First-principles data

La<sub>3</sub>Al<sub>12</sub>Sb<sub>14</sub> (space group P-3m1), NSP calculation; r2SCAN; formation energy: -0.5 eV per atom
Na<sub>2</sub>Cd<sub>3</sub>SnO<sub>6</sub> (space group Fddd); HSE06; mean atomic volume: 13 Å3/atom
ordered Hf<sub>0.25</sub>Ti<sub>0.75</sub>N (space group Pm-3m), spin-orbit: if heavy; Eliashberg theory (on r2SCAN's linear response, with PBEsol's spin-orbit correction); r2SCAN superconducting coherence length in the clean limit, including any spin-orbit correction: 37 nm; relative width of the superconducting gap distribution on the Fermi surface in r2SCAN, with any spin-orbit coupling correction: 34 %; λ × mean-squared phonon energy from r2SCAN (SOC correction included, if any): 1137 meV²
Li<sub>2</sub>CN<sub>2</sub> (space group Pnnm); r2SCAN+rVV10; mass per unit volume: 1.75 g/cc; E<sub>coh</sub> per atom: 4.85 eV per atom [measured: Li2CN2 (tetragonal, I4/mmm): density = 1.51 g/cm³]
LaIr<sub>4</sub>Sn<sub>2</sub>GeSb<sub>9</sub> (space group P1), temperature: 300; Boltzmann equation in PET-MAD, on a structure that the potential relaxed and DFT didn't; coherence (tunnelling) conductivity normalised to total κ<sub>L</sub> at 300 K (BTE, MLIP force constants): 7.35 %; four-phonon scattering rate normalized to the total rate for heat-carrying phonons at 300 K (BTE with MLP force constants): 8.4 %; MLIP-BTE mean free path Λ<sub>50</sub> at 50% thermal conductivity accumulation at 300 K: 29.1 nm; lattice thermal conductivity κ<sub>a</sub> at 300 K (Boltzmann transport, ML potential): 1.89 W/m·K; MLIP-based phonon thermal conductivity in the b direction at 300 K from Boltzmann transport theory: 2.02 W/m·K; c-axis κ<sub>lat</sub> at 300 K from Boltzmann transport with a machine-learned force field: 1.91 W/m·K
zircon-type YVO<sub>4</sub>, temperature: 300; HSE06; HSE06 κ<sub>ph</sub>(300 K) along the crystallographic c axis from the Peierls–Boltzmann equation: 11.39 W/m·K [measured: thermal conductivity = 9.5 W/(m K) (single crystal, along c, undoped, approximate literature average)]
Ca<sub>2</sub>ScPt<sub>7</sub>P<sub>3</sub> (space group I-4m2), (118) slab; r2SCAN; surface energy γ: 1.3 J/m^2
LuBiO2 (space group R-3m); r2SCAN; mean atomic volume: 18 Å3/atom
AlGe2Si2As (space group Pmn21); r2SCAN+rVV10; net magnetic moment μ: 0.0 Bohr magnetons per atom
ordered Cd<sub>0.5</sub>Zn<sub>0.5</sub>Sb<sub>2</sub> (space group P4<sub>1</sub>), temperature: 300; r2SCAN+rVV10; lattice contribution to the thermal conductivity at 300 K, maximized over direction (Boltzmann equation, r2SCAN functional): 4.09 W/m·K; isotopically pure average lattice thermal conductivity at 300 K (r2SCAN, BTE): 3.79 W/m·K; four-phonon scattering rate of heat-carrying phonons normalized to their total rate at 300 K (Boltzmann equation, r2SCAN functional): 11.3 %; phonon mean-free-path at a normalised accumulated thermal conductivity of 0.5 at 300 K (Peierls–Boltzmann equation, r²SCAN): 210.0 nm; r2SCAN-BTE κ<sub>l</sub> ∥ a at 300 K: 4.09 W/m·K; lattice thermal cond. κ<sub>latt</sub> ∥ b (T = 300 K, r2SCAN, Boltzmann eq.): 4.09 W/m·K
Cs<sub>2</sub>Au<sub>5</sub>In<sub>8</sub> (space group R-3m); r2SCAN; mass per unit volume: 8.05 g/cc; energy relative to competing phases: 40 meV/atom; E<sub>coh</sub> per atom: 2.81 eV per atom; density of states at the Fermi energy: 0.31 per eV per atom
SrLaCeN<sub>3</sub> (space group P3m1); r2SCAN; shear elastic modulus: 53 GPa; Young's modulus (Y): 138 GPa